First-principles data

With harmonic transition-state theory on r²SCAN+rVV10//rev-vdW-DF2, we obtain for the reaction CH* → C* + H* on Al/Cu-terminated η2-CuAl(001) (axes b < c < a) (remark: the same calculation in rev-vdW-DF2 missed its lab check on barriers) a log10 of the forward rate constant in s⁻¹ at 200 °C of -8.9, a log10 of the forward rate constant in s⁻¹ at 300 °C of -5.0, a log10 of the forward rate constant in s⁻¹ at 400 °C of -2.3 and a log10 of the reverse reaction rate per site in s⁻¹ at unit coverages and 300 °C of 3.6.

With r²SCAN, we obtain for diffusion of the pair of substitutional P and a vacancy on Ni sites in bulk NiAl (remark: this method missed its lab check; a path might leave an antisite behind) a migration energy of 1.99 eV.

With r²SCAN, we obtain for interstitial Hf in monoclinic ZrO2 (P21/c) (in the lowest form on its migration path) (remark: a rival form or path lies close; not checked against measurements) a lowest eigenvalue of the elastic dipole tensor in charge state +2, with the Fermi level at the VBM (positive for lattice expansion) of 7.8 eV, a middle eigenvalue of the elastic dipole tensor, charge state +2, E$_{F}$ at the valence band maximum (positive for lattice expansion) of 22.1 eV and a largest principal value of the elastic dipole tensor in charge state +2 with the Fermi level at the VBM (positive for lattice expansion) of 23.8 eV.

Calculations on an O atom (bonded to 1 Ga and 3 Zn; 2.92 Å from the defect) at an O vacancy (charge +2; the missing O was bonded to 2 Ga and 1 Zn; nearest metals Zn at 2.1 Å, Ga at 2.4 Å, Zn at 2.9 Å, Ga at 2.9 Å and In at 3.1 Å) in amorphous InGaZnO4 with LAK on r²SCAN geometries (remark: such values missed their lab check; a learned potential made the glass) yield a C_Q (e²qQ/h) of ¹⁷O of -1.45 MHz.

Calculations on the reaction in which aqueous H$_{2}$O$_{2}$ oxidizes the silicon–silicon bond of the SiF$_{3}$-Si(GeH$_{3}$)$_{3}$ cluster model for SiGe (stepwise oxidative pathway, 1 M etchant, 3 added explicit waters) with LC-ωPBE-D3(BJ)/SMD//B3LYP-D4 (remark: this method missed its lab check; the change with temperature is unreliable) yield a base-10 logarithm of the per-bond Eyring rate in s⁻¹ at 80 °C and an etchant concentration of 1 mol L⁻¹ of -1.8.

With rev-vdW-DF2, we obtain for the reaction Sc(Me-amd)Cp2* → ScCp2* + Me-amd* on Al/Sc-terminated Al3Sc(111) precovered with 2.0 Me-amd per nm² (2.03 nm² cell, Me-amd: N,N'-dimethylacetamidinate) (remark: this method missed its lab check on clean surfaces' barriers) a transition-state energy relative to the adsorbed reactant of 2.55 eV and a transition-state energy relative to the gas-phase reactant of 1.71 eV.

With BEEF-vdW on rescaled rev-vdW-DF2 geometries, we obtain for migration of the B atom deeper into Al$_{3}$Ti at its Al-terminated (110) surface (1.4 × 10¹⁴ B atoms/cm², migration from the most favorable site no deeper than 2.15 Å to the most favorable one 2.15–5 Å deep) (remark: not checked against measurements) an overall electronic energy barrier (w/o ZPVE) of 1.40 eV.

Calculations on the product complex of the gas-phase ligand exchange InF3 + GeH4 → InHF2 + GeH3F (singlet) with r²SCAN-D4//ωB97X-D3(BJ) (remark: not checked against measurements) yield an enthalpy change from the free reactants at 298 K of -112.5 kJ/mol.

Calculations on the gas-phase dissociative ionization e⁻ + As(NHMe)3 → As(NHMe)2⁺ + NHMe + 2 e⁻ with PBE0-D3(BJ)//ωB97X-D3(BJ) (remark: not checked against measurements) yield an E$_{th}$ (thermochemical, 0 K) of 8.54 eV.

With rev-vdW-DF2, we obtain for OH adsorbate on delta-Ni$_{2}$Si(100) indexed with b < a < c, Ni termination, precovered with Si at 15.3 nm⁻² (A = 1.05 nm²) (remark: this method missed its lab check on clean surfaces) an E$_{form}$ using H$_{2}$O gas and H$_{2}$ gas as references of -1.10 eV and a ΔE$_{ads}$ relative to the clean surface (positive = weaker adsorption) of -0.44 eV.

With HSE06 (partly with r²SCAN force constants) + T-matrix and Boltzmann transport, we obtain for a C substitutional on In in hexagonal InN (charge state +1, off-center C, free-carrier scattering neglected, defect concentration 1×10²⁰ cm⁻³) (remark: the same calculation in r2SCAN missed its lab check on dopants that give free carriers; the defect's scattering is probably a little low; from a small supercell, whose images affect the defect strongly; rough, as an atom is too loosely held to be harmonic) an average defect scattering rate of 0.5 THz phonons from the force-constant difference alone of 1.8 ns⁻¹, an average defect scattering rate of 1 THz phonons from the force-constant difference alone of 200 ns⁻¹, an average defect scattering rate of 1.5 THz phonons from the force-constant difference alone of 23 ns⁻¹, an average defect scattering rate of 2 THz phonons from the force-constant difference alone of 42 ns⁻¹, an average defect scattering rate of 3 THz phonons from the force-constant difference alone of 97 ns⁻¹ and an average defect scattering rate of 4 THz phonons from the force-constant difference alone of 110 ns⁻¹.

With ωB97X-D3(BJ), we obtain for the gas-phase ligand exchange Ti(CH3)Cl3 + AlI3 → TiCl3I + Al(CH3)I2 a change in entropy from reactants to products at 298 K and 1 bar of 19.1 J/(mol K) and a zero-point energy correction to the reaction enthalpy of 1.6 kJ/mol.

With r²SCAN+rVV10, we obtain for the band of the scissor of NH2 bonded to Al (the higher in wavenumber of 2 such; 2 modes per cell) at the reacting site after the step N-H* + N-Hf(NH2)3* → (N)2Hf(NH2)2* + NH3 (earlier: HfCl4 binds at N-H and loses Cl as HCl, then NH3 replaces the grafted group's Cl with NH2, releasing HCl (three times)) on AlN(10$\bar{1}$0) with 1 ML NH$_{2}$ atop surface Al and 1 ML H atop surface N (one per site) (simulation cell of 0.9 nm²) (remark: not checked against measurements; the product may have lower forms) an IR intensity per cell from the dynamic dipole normal to the surface of 19 km/mol.

Calculations on a Cu substitutional on B in BN (F$\bar{4}$3m, cubic) (charge +1, spin 3/2, about Td symmetry, nucleus: Cu with 4 N at 1.80 Å, part of the defect and with the most spin) with HSE06 (remark: transition-metal guests' couplings missed their lab check; the orbital term is left out, and may be large) yield an anisotropic part (A∥ − A$_{iso}$)/2 of the ⁶³Cu hyperfine interaction of 0.00 MHz.

Calculations on non-polar orthorhombic (Pbcn) Hf0.5Zr0.5O2 with Al on 6.25% of the cation sites and Ta on 6.25% of the cation sites (clamped to the polar phase's (001) plane at -2% biaxial strain, in its own lowest orientation, one quasi-random Hf14Zr14Al2Ta2O64 cell) with PBEsol (remark: not checked against measurements) yield a relative energy with respect to the ferroelectric Pca2_1 film of 12.8 meV per formula unit.

With DD-RSH-CAM, we obtain for a B interstitial defect in magnesium zinc selenide MgZnSe$_{2}$ (P$\bar{4}$m2, tetragonal) (chemically ordered alloy) (remark: a lower state may be missing; this method missed its lab check) a charge-state transition level (3+/+) referenced to the VBM of 1.62 eV, a charge-state transition level (3+/+) under the CBM of 2.13 eV, a charge-state transition level (+/0) referenced to the VBM of 2.66 eV, a charge-state transition level (+/0) under the CBM of 1.09 eV, a charge-state transition level (0/-) referenced to the VBM of 2.99 eV and a charge-state transition level (0/-) under the CBM of 0.76 eV.

With r²SCAN, we obtain for near-interface O vacancy in GeO$_{2}$/Ge(001) (2.1 Å into the amorphous GeO2 from interface 1, total charge +1, reaction: Ge-H-Ge → Ge-Ge + H on a nearby anion) (remark: one path at one site in one model; the products have a lower arrangement; only H's modes are counted; not checked against measurements) a ZPE correction to the forward barrier (H) of -0.077 eV, a zero-point energy correction to the forward activation energy, with deuterium of -0.055 eV, a ΔZPE‡_rev (H) of -0.173 eV, a ZPE correction to the reverse activation energy (D) of -0.123 eV, a ZPE correction to the reaction energy (H) of 0.096 eV and a zero-point vibrational energy (ZPVE) correction to the energy of reaction, deuterium case of 0.068 eV.

With LAK on r²SCAN geometries, we obtain for a Ga atom (bonded to 5 O and 1 H; to 5 O without the defect; 2.10 Å from the defect) at an O vacancy with one H 3.9 Å away (charge -1; as H on metal; the missing O was bonded to 1 In, 2 Ga and 1 Zn; the metals nearest to the vacant site are Zn at 1.5 Å, Ga at 1.8 Å, Ga at 2.1 Å, Zn at 2.6 Å and In at 3.6 Å) in In-Ga-Zn oxide (amorphous, 2:3:1 metal atomic ratio) (remark: such values missed their lab check; a learned potential made the glass; metals trap two of the electrons, and in HSE06 such forms are almost never as stable as charge +1) a gallium-71 quadrupolar coupling C_Q of 21.2 MHz.

Calculations on an ordered monolayer of the alcohol C12H26O (R-OH → RO* + ½ H2, R = dodecyl) on bare (111)-oriented rhodium surface with BEEF-vdW on rev-vdW-DF2 geometries (remark: not checked against measurements; a small difference, which magnifies errors) yield a ΔE$_{rxn}$ per additional molecule for a coverage change from 4.02 to 4.60 nm⁻² (exothermic if negative) of -0.2 eV and a ΔE$_{rxn}$ per additional molecule for a coverage change from 4.60 to 5.36 nm⁻² (exothermic if negative) of -1.2 eV.

With ωB97X-D3(BJ), we obtain for gaseous Hf(NMe2)3(NSi2H6)⁻ (doublet, anion of: tris(dimethylamido)(disilylamido)hafnium) (remark: the ion is at best metastable) a zero point energy (ZPE) of 8.145 eV.

With rev-vdW-DF2, we obtain for the band of the O-H stretch of hydrogen-bonded OH bonded to two Hf (the higher in wavenumber of 2 such; one mode per cell) at the reacting site before the step O-H* + O-HfCl3* → (O)2HfCl2* + HCl (earlier: HfCl4 binds at O-H and loses Cl as HCl; one surface proton had also moved) on hydroxylated (001) surface of monoclinic HfO$_{2}$ with 7.6 bridging OH groups per nm² (simulation cell of 1.1 nm²) a d$_{avg}$ of the bonds involved in the stretching mode of 0.987 angstrom.

Calculations on vacancy-mediated Rh diffusion in titanium silicide Ti$_{5}$Si$_{3}$ (P6$_{3}$/mcm, hexagonal) (substitutional on the Ti site, paired with V_Ti) with r²SCAN yield a μ(Rh) in the lowest-energy state of 0.01 μB, a relaxation volume Ω$_{rel}$ of the lowest-energy state of -12.1 Å3, a nearest rhodium-silicon separation in the lowest-energy state of 2.50 angstrom and a nearest rhodium-titanium separation in the lowest-energy state of 2.61 angstrom.

With LAK on r²SCAN geometries, we obtain for an O atom (bonded to 1 In and 2 Zn; 2.98 Å from the defect) at an O vacancy (charge +2; the missing O was bonded to 2 In and 2 Zn; nearest metals In at 2.4 Å, In at 2.7 Å, Zn at 2.7 Å, Zn at 2.7 Å and Zn at 2.7 Å) in amorphous In-Zn oxide (In:Zn = 1:1) (remark: such values missed their lab check; a learned potential made the glass) a C_Q (e²qQ/h) of ¹⁷O of -3.70 MHz.

Calculations on substitutional Si on the Mo site in amorphous Mo$_{2}$C (averaged over sites) with r²SCAN (remark: not checked against measurements; a learned potential made the glass; some hops differ from the host atom's; sites were chosen for an easy hop of the host's atom) yield a binding energy to a neighboring Mo vacancy (positive = attractive) of 0.19 eV.